Simulation summary

Formula & Symmetry & System & Functional & Remark & Result \\
\hline
W–OH bond cleavage in adsorbed W(OH), giving W* + OH*, on W(110) & - & - & optB88-vdW//rev-vdW-DF2 & this method puts whole depositions too far uphill & ΔE of reaction with adsorbates at infinite separation 0.15 eV \\
wurtzite CdS & P63mc & C on Cd's site, in the growth that favours it most, with chemical potentials relative to the elements of 0 eV for C and -1.57 eV for Cd & r²SCAN+rVV10 with HSE06 band edges & not checked against measurements & formation energy at the VBM for charge state +2 1.97 eV; formation energy at the VBM for charge state +1 2.91 eV; formation energy at the VBM for charge state 0 4.91 eV; formation energy (E$_{F}$ = E$_{g}$/2) 4.02 eV \\
cubic BAs & F-43m, cubic & Li$_\text{i}$, defect charge +1, concentration 1e20 cm⁻³, carrier-phonon scattering not included & r²SCAN + T-matrix and Boltzmann transport & this method missed its lab check on dopants that give free carriers & phononic thermal conductivity k$_{ph}$ at 200 K 436 W m⁻¹ K⁻¹; phononic thermal conductivity k$_{ph}$ at 400 K 269 W m⁻¹ K⁻¹; phononic thermal conductivity k$_{ph}$ at 600 K 199 W m⁻¹ K⁻¹ \\
amorphous InGaZnO4 & - & O atom (of a hydroxyl; neighbours Ga at 1.92 Å (which has 4 O), In at 2.21 Å (6 O), Zn at 2.29 Å (5 O); H at 0.982 Å; 0.98 Å from the defect) at interstitial H (charge +1; as a hydroxyl; nearest metals Zn at 2.2 Å, Ga at 2.3 Å, In at 2.4 Å, In at 2.6 Å and Zn at 2.7 Å) & r2SCAN meta-GGA & such values missed their lab check; a learned potential made the glass & nuclear quadrupole coupling constant C_Q of ¹⁷O -5.02 MHz; asymmetry parameter of the nuclear quadrupole interaction 0.63 \\
Ru(0001) with 4.0 F per nm² on its terrace & - & etch step *RuO2 + *F → RuO2F(g) (the Ru is an adatom, and takes F from the terrace), 1.01 nm² cell & r²SCAN+rVV10 & not checked against measurements; the open-shell product is less sure & ΔE$_{r}$ for forming the separated products 4.68 eV; product desorption energy from the most stable adsorption geometry found 4.97 eV \\
gas-phase ion-pair formation e⁻ + Hacac → acac⁺ (rearranged) + H⁻ + e⁻ & - & parent molecule: acetylacetone (enol), acac: the neutral radical of the acetylacetonato ligand & r²SCAN-D4//ωB97X-D3(BJ) & not checked against measurements & thermodynamic energy threshold E$_{thr}$ at 0 K 11.71 eV \\
an extra La atom in hydrogenated amorphous silicon carbonitride (SiCN:H) with 39% H & - & charge 0, mean over cells' lowest sites & DD-PBE0 on r²SCAN geometries & not checked against measurements; the glass is a bond-switching model & solution energy relative to an isolated La atom -3.85 eV \\
AlN in the sodium chloride structure with Ca occupying 4.17% of the cation positions and O occupying 4.17% of the anion positions & - & fully relaxed, single Al$_{46}$Ca$_{2}$N$_{46}$O$_{2}$ SQS & r2SCAN meta-GGA & the same calculation in HSE06 missed its lab check & calculated band gap (counting any defect levels) 5.08 eV \\
interstitial molecular N$_{2}$ in amorphous In-Ga-Zn-O with In:Ga:Zn of 5:1:6 & - & at a site beside a void where it rests at charge 0 as an N2 molecule, with N bonded to Zn at 2.42 Å, and N bonded to Zn at 2.31 Å, Fermi level at the conduction band minimum, against N2 gas & HSE06 (relaxed in HSE06) & a learned potential made the glass; not checked against measurements; without dispersion; one site in one model & formation energy in charge state 0 1.62 eV \\
slab of AlN(0001) passivated with NH$_{2}$ on ¾ of its uppermost Al atoms and NH$_{3}$ on the remaining ¼, at an added HF coverage of 1.0 per nm² & - & reaction HF(g) → HF(surface, split or whole), lateral cell area of 1.00 nm² & r²SCAN+rVV10 & not checked against measurements; the polar slab has an unscreened field & mean reaction energy between zero coverage and this coverage -1.89 eV \\
amorphous In-Ga-Zn oxide (In:Ga:Zn = 4:2:3) & - & In atom (bonded to 5 O; 3.39 Å from the defect) at interstitial H (charge +1; as a hydroxyl; nearest metals Zn at 2.4 Å, In at 2.4 Å, In at 2.7 Å, In at 2.8 Å and In at 3.0 Å) & r2SCAN meta-GGA & such values missed their lab check, which had only other elements; a learned potential made the glass & indium-115 quadrupolar coupling C_Q -96 MHz; asymmetry parameter of the nuclear quadrupole interaction 0.86 \\
I_Nb in NbSi$_{2}$(10-12) (Si-terminated, site depth 1.2 Å) & - & iodine relaxes away from the ideal site & RPBE on rescaled rev-vdW-DF2 geometries & the same calculation in rev-vdW-DF2 missed its lab check on pure metals; a host atom moved far off its site; reference state: a host atom moved far off its site & energy of the impurity at this site relative to the same kind of site 4.1 Å deep (negative means more stable here) -4.91 eV \\
gaseous Sb(OMe)3 & - & name: trimethoxoantimony & binary-encounter-Bethe (BEB) theory on Hartree-Fock orbitals with an ωB97M-V threshold & not checked against measurements & total electron ionization (EI) cross-section maximum 16.2 Å²; electron kinetic energy at the ionisation cross-section peak (E$_{peak}$) 82 eV \\
Si substituting for Mo at the coincidence interface of tetragonal MoSi2(110) with N-terminated TiN(111) & - & one antisite atom per 0.71 nm², matched at 4:9 surface cells, rotated by 0.1°, TiN strained by 0.9% and 0.6% & r2SCAN meta-GGA & this method missed its lab check; an idealized interface, with no sites tried inside the TiN; the fracture surfaces are metastable & work-of-separation change per antisite atom, Rice–Wang, TiN fracture surface (embrittling if negative) -1.96 eV; work-of-separation change per unit area with the antisite atom on the TiN fracture surface -0.44 J/m^2 \\
Si-terminated bare CoSi$_{2}$(111) surface (outermost trilayer Si-Co-Si) & - & N atom (bonded to O, and to 2 Si and Co of the surface) of intact adsorbed NO, θ = 0.91 nm⁻² & RPBE ΔSCF on r²SCAN+rVV10 geometries & not checked against measurements & shift in N 1s core ionisation energy (binding energy plus adsorbate-free surface work function) relative to nitrogen attached to 3 H in NH$_{3}$ gas -1.52 eV \\
ordered Hf$_{0.5}$Zr$_{0.5}$O$_{2}$ & Pc, monoclinic & Mn$_\text{Hf}$, spin magnetic moments of 4 and 5 μB in charge states -1 and -2, respectively & HISS & such barriers missed their lab check, and real ones can be far lower & classical activation energy for electron capture at charge -1, from the CC diagram 0.46 eV; E$_{b}$ (Marcus), electron capture, q = -1 0.50 eV \\
fluorite CaF$_{2}$ & - & S$_\text{F}$, μ$_{i}$ = μ$_{i}$(pure element) for every species & HSE06 hybrid DFT & an unsure finite-size correction; not checked against measurements & formation energy at the VBM for charge state +5 -4.15 eV \\
Ta(NtBu)(NEt2)3 adsorbed on bare Si(100), with buckled dimers (p(2×2)) & - & undissociated, 0.42 molecules/nm² & r²SCAN+rVV10 & at best metastable, as a reacted form is lower in r2SCAN+rVV10 & net QTAIM charge of the adsorbate -0.37 e; ΔE$_{vac}$ on adsorption -1.16 eV \\
GaAs & F-43m & Mn on Ga's site at the Ga core of the 30° Shockley partial, Burgers vector 1/6⟨112⟩, line along ⟨110⟩, glide plane (111), core structure: glide set, with its core atoms paired along the line, one defect per 16.0 Å of line & r2SCAN meta-GGA & - & shortest bond length of Mn at the dislocation core in the -1 charge state 2.51 angstrom; net atomic charge of Mn at the dislocation core from Löwdin population analysis, charge state -1 1.08 e; Hirshfeld moment on the Mn atom at the dislocation core (q = -1) 4.40 μB; core-centre distance of the minimum-energy site, charge -1 3.3 angstrom; excess Voronoi volume of its most stable site in the clean dislocation core, for charge state -1 5.0 % \\
thermal ALD of iridium films on Ir(111) from IrH(PF$_{3}$)$_{4}$, with N$_{2}$O as the second reactant & - & doses: 10 Pa for 2 s then 100 Pa for 10 s, with 5 s purges & a mean-field microkinetic model on optB88-vdW//rev-vdW-DF2 (worse than guessing on published processes) & this model missed its lab check; self-limited growth & net growth per cycle (GPC) of Ir at 100 °C 3.0 atoms/nm²; net growth per cycle (GPC) of Ir at 200 °C 3.6 atoms/nm²; net growth per cycle (GPC) of Ir at 300 °C 5.8 atoms/nm² \\
gas-phase dissociative electron attachment e⁻ + Ni(OH)(acac) → Ni(OH)⁻ + acac & - & acac: acetylacetonato & PBE0-D3(BJ)//ωB97X-D3(BJ) & not checked against measurements; a ground state's spin is unsure & thermodynamic energy threshold E$_{thr}$ at 0 K 3.10 eV \\
1L-PtSe$_{2}$ on polar 1L-CuInP$_{2}$Se$_{6}$ & - & PtSe$_{2}$ on the polar layer's Cu-bearing face, √3×√3 on 1×1 cells twisted by 30°, polar layer strained to fit with its dipole pointing at the interface & HSE06 on r²SCAN+rVV10 geometries & not checked against measurements & calculated band gap 1.94 eV \\
gas-phase dissociation Te(iPr)F → Te(iPr) + F & - & - & CCSD(T)//ωB97X-D3(BJ) & not checked against measurements; a structure keeps a stray imaginary mode & bond cleavage energy at 0 K 3.61 eV \\
fluorinated m-HfO$_{2}$(-111), F areal density 18.3 × 10¹⁴ cm⁻² & - & ligand transfer F* + B(CH3)3 → CH3* + BF(CH3)2, which hands CH3 to a top Hf atom (originally bonded to 5 F and 3 O), lateral cell area of 1.31 nm² & RPBE//r²SCAN+rVV10 & not checked against measurements; the starting site has a lower form; the surface is metastable, as it has a lower form & adsorption energy of the unreacted molecule (negative = exothermic) 0.29 eV; reaction energy from the separated reactants to the separated products 0.88 eV; reaction energy before product desorption, relative to the separated reactants 1.64 eV; product desorption energy -0.77 eV \\
the reaction CH3CHCH* → CH2CHCH* + H* on Al/Ir-terminated IrAl(110) & - & - & harmonic transition-state theory on r²SCAN+rVV10//rev-vdW-DF2 & the same calculation in rev-vdW-DF2 missed its lab check on barriers & log10 of the forward rate constant in s⁻¹ at 200 °C 3.7; log10 of the forward rate constant in s⁻¹ at 300 °C 5.3; log10 of the forward rate constant in s⁻¹ at 400 °C 6.5; log10 k$_{b}$ (s⁻¹ per site, unit coverages) at 300 °C 4.4 \\
In1 P1 & - & Si$_\text{i}$, net charge +2 e & r2SCAN meta-GGA & - & direction-independent on-site spring constant k of silicon 6.8 eV/Å² \\
gas-phase reaction SrEt2 → SrHEt + C2H4 & - & - & ωB97M-V//PBE0-D3(BJ) & not checked against measurements & reaction enthalpy at 298 K 86.1 kJ mol⁻¹; reaction Gibbs free energy at 298 K and 1 bar 42 kJ mol⁻¹; reaction Gibbs free energy at 500 K and 1 bar 10 kJ mol⁻¹; reaction Gibbs free energy at 700 K and 1 bar -22 kJ mol⁻¹ \\
SiH adlayer on the Mo/Si-terminated (110) surface of tetragonal MoSi$_{2}$ & - & simulation cell of 1.25 nm² in the surface plane & rev-vdW-DF2 & not checked against measurements & adsorbate formation energy averaged over the layer, 0.8 nm⁻², with chemical potentials set by SiH$_{4}$(g) and H$_{2}$(g) -0.74 eV; adsorbate formation energy averaged over the layer, 2.4 nm⁻², with chemical potentials set by SiH$_{4}$(g) and H$_{2}$(g) -0.62 eV; adsorbate formation energy averaged over the layer, 5.6 nm⁻², with chemical potentials set by SiH$_{4}$(g) and H$_{2}$(g) -0.64 eV; adsorbate formation energy averaged over the layer, 8.0 nm⁻², with chemical potentials set by SiH$_{4}$(g) and H$_{2}$(g) -0.62 eV; adsorbate formation energy averaged over the layer, 12.0 nm⁻², with chemical potentials set by SiH$_{4}$(g) and H$_{2}$(g) -0.54 eV; adsorbate formation energy averaged over the layer, 12.8 nm⁻², with chemical potentials set by SiH$_{4}$(g) and H$_{2}$(g) -0.44 eV \\
Σ5 (110)/(7-10)[001] asymmetric tilt grain boundary in rock-salt TiN & - & - & LAK + Landauer transport & the same calculation in r2SCAN missed its lab check on pure metals' clean boundaries & Sharvin-corrected specific resistance 1.95 fΩ m²; mean reflection coefficient for electrons arriving from the (110) grain 71.5 %; mean reflection coefficient for electrons arriving from the (7-10) grain 68.7 %; area-normalised Landauer conductance, G/A 0.3597 ×10¹⁵ S/m² \\
In-Ga-Zn oxide (amorphous, 1:1:2 metal atomic ratio) & - & O atom (neighbours Zn at 1.91 Å (which has 4 O), Zn at 1.92 Å (5 O), In at 2.14 Å (6 O)), quenched structure 4, no defects, broadening of 1 eV, energy axis shifted so the ZnO peak matches experiment & LAK with a full core hole on r²SCAN geometries & not checked against measurements; a learned potential made the glass & absolute height of the 1st of 2 peaks in the oxygen K-edge absorption spectrum 1.05 Mb; oxygen K-edge photoabsorption cross section at peak 2 of 2 0.62 Mb \\
CrB-type ZrAl & Cmcm, orthorhombic & - & DFT (PBEsol) & not checked against measurements & squared Drude plasma frequency (ħω_p)² along a 34.6 eV²; squared Drude plasma frequency (ħω_p)² along b 9.93 eV²; c-axis Drude plasma energy squared 11.6 eV² \\
In-Ga-Zn oxide (amorphous, 2:1:2 metal atomic ratio) & - & O atom (bonded to 2 In and 1 Zn at 2.02 to 2.14 Å), defect-free quenched configuration #2 & r²SCAN with semicore states & such values missed their lab check; a learned potential made the glass & nuclear quadrupole coupling constant C_Q of ¹⁷O 5.58 MHz \\